Q: What does r2SCAN+rVV10 give for a Nb₃Si(110)/cubic LaAlO₃(110) junction (remark: this method failed a lab check: work of separation)?
A: The work of separation (WoS) is 2.38 J m-2.

Q: What does r2SCAN+rVV10 give for the β-silicon nitride-structured Si₃N₄(0001)–Cd(0001) interface (remark: this method failed its lab check)?
A: The interfacial cleavage energy is 0.76 J m-2 and the work of adhesion W_ad (at most 2γ_metal) is 0.76 J m-2.

Q: What does r2SCAN+rVV10 give for an In₂O₃(110)/CaPtO₃(110) junction?
A: The work of separation (WoS) is 2.12 J m-2, the d_min (film–substrate) is 2.05 Å and the interface dipole barrier is -0.56 eV.

Q: What does r2SCAN with HSE06 band edges give for AlN(10-10) covered by NiSi (remark: this method failed its lab check)?
A: The n-type Schottky barrier height is 2.48 eV and the p-type Schottky barrier height is 3.13 eV.

Task: estimate the r2SCAN+rVV10 result for the Ti-ended CaTiO₃(010)–Ni(111) interface.
Answer: vertical distance across the interface 1.61 Å

Q: What does r2SCAN+rVV10 give for a Ta₃N₅(001)/trigonal La₂O₃(0001) junction?
A: The work of separation (WoS) is 2.25 J m-2, the d_min (film–substrate) is 1.89 Å and the interface dipole barrier is 0.01 eV.

Task: estimate the r2SCAN+rVV10 result for a LaMg(100)/AgInTe₂(001) junction.
Answer: d_min (film–substrate) 2.90 Å and interface dipole barrier -2.43 eV

Task: estimate the r2SCAN+rVV10 with HSE06 band edges result for a WS₂(0001)/AlGaN₂(100) [wurtzite (11-20)] stack.
Answer: hole barrier from WS₂ into AlGaN₂ 1.42 eV and electron barrier from AlGaN₂ into WS₂ -1.46 eV

Q: What does r2SCAN+rVV10 give for a ThSe(100)/TaN(10-10) (P-6m2) junction?
A: The work of separation (WoS) is 1.73 J m-2, the d_min (film–substrate) is 2.33 Å and the work function of ThSe minus that of TaN is -2.65 eV.

Task: estimate the r2SCAN+rVV10 with HSE06 band edges result for P4/mbm Ta3B2(100) on Cmc21 Ag2GeS3(110) (remark: this method failed a lab check: a barrier's change between two metals on one substrate).
Answer: n-type Schottky barrier height 0.35 eV and p-type Schottky barrier height 1.27 eV

Task: estimate the r2SCAN+rVV10 result for Rh(111) on HfO2(−111) (baddeleyite structure).
Answer: vertical distance across the interface 1.79 Å

Task: estimate the r2SCAN+rVV10 with HSE06 band edges result for the W₀.₅Mo₀.₅Se₂/PtSe₂ vdW heterojunction (remark: this method failed a lab check: barrier for holes).
Answer: hole barrier from PtSe2 into W0.5Mo0.5Se2 -0.380 eV